At the GGA-PBEsol level, the (110) surface of CsUAgSe3 (Cmcm) (4.0 Å film) shows a magnetization M of 0.33 μB/atom.

According to LDA, HfZrCoSi2 (I-4m2) has a magnetization M of 0.16 μB/atom.